formula  symmetry  case  functional  remark  surface energy [J/m^2]
ZrTiAs  I4/mmm, tetragonal  (1 0 0) face, 7.5 Å slab  r2SCAN meta-GGA  -  1.98
TaSiP  P4/nmm  (100) surface, 10.2 Å film  mBEEF  doubtful: it includes the strain energy of another functional's geometry  2.00
Mn2CoSb  F-43m, cubic  (1 1 0) face, 8.3 Å slab  PET-OMat-S (machine-learned potential)  -  1.14
NiBiSe  P2_13, cubic  (0 0 1) face, 12.3 Å slab  HISS  doubtful: it includes the strain energy of another functional's geometry  0.45
VNi  P4/nmm, tetragonal  (0 0 1) face, 10.8 Å slab  r2SCAN meta-GGA  -  3.00
TiNb2Mo3  P4/mmm  (101) surface, 12.0 Å film  r²SCAN+SOC  doubtful: it includes the strain energy of another functional's geometry  2.85
NiAs-type CoSb  P63/mmc  (11-20) surface, 9.6 Å film  DFT-LDA  doubtful: it includes the strain energy of another functional's geometry  1.68
CsAlH2  Cmcm, orthorhombic  (1 0 0) face, 8.9 Å slab  r2SCAN meta-GGA  -  0.36
LaScNiP2  P6_3mc, hexagonal  (10-10) face, 13.8 Å slab  r2SCAN meta-GGA  -  1.86
MgZn6Ga2  Immm, orthorhombic  (0 1 0) face, 14.9 Å slab  BLYP  doubtful: it includes the strain energy of another functional's geometry  0.57
Mn3Co2  C2/c, monoclinic  (0 0 1) face, 5.8 Å slab  DFT-LDA  doubtful: it includes the strain energy of another functional's geometry  4.72
Sc6O5  C2/m, monoclinic  (0 1 0) face, 4.7 Å slab  MACE-MPA-0 (machine-learned potential)  -  1.33